First-principles data

L12 YPt3 (space group Pm-3m), (111) surface / RPA, on RPBE's structures / ΔE_H* (RPA): -0.73 eV / ΔE_ads of CO at the RPA level: -1.56 eV / atomic hydrogen adsorption energy minus CO adsorption energy within the random-phase approximation (RPA): 0.83 eV
W2Al (110) surface (space group I4/mmm, tetragonal), sites: 1 / RPA, on RPBE's structures / ΔE_H* (RPA): -0.79 eV
Ag3Sb (space group Pmmn), (100) surface, sites: 1 / RPA, on RPBE's structures / ΔE_H* (RPA): 0.34 eV
Pd5Cu2Sb (001) surface (space group I4/mmm, tetragonal) / RPA, on RPBE's structures / ΔE_H* (RPA): -0.56 eV / ΔE_ads of CO at the RPA level: -1.45 eV / atomic hydrogen adsorption energy minus CO adsorption energy within the random-phase approximation (RPA): 0.90 eV
L12 Ni3Pt (space group Pm-3m), (111) surface / RPA, on RPBE's structures / ΔE_H* (RPA): -0.45 eV
ZrPd3 (space group Pm-3m), (111) surface / RPA, on RPBE's structures / ΔE_H* (RPA): -0.56 eV
ZrNi2Rh (001) surface (space group Cmcm, orthorhombic), sites: 1 / RPA, on RPBE's structures / ΔE_H* (RPA): -0.91 eV
Cu3Be (space group P4/mmm), (001) surface, sites: 1 / RPA, on RPBE's structures / ΔE_H* (RPA): -0.15 eV
Ru2NbSi (100) surface (space group Fm-3m, cubic) / RPA, on RPBE's structures / ΔE_H* (RPA): -0.57 eV
V3CAs (130) surface (space group Cmcm, orthorhombic), sites: 1 / RPA, on RPBE's structures / ΔE_H* (RPA): -0.69 eV
Pt5Sn2 (001) surface (space group P4/mmm, tetragonal), sites: 1 / RPA, on RPBE's structures / ΔE_H* (RPA): -0.46 eV
MnPd3Cu4 (110) surface (space group Im-3m, cubic), sites: 1 / RPA, on RPBE's structures / ΔE_H* (RPA): -0.33 eV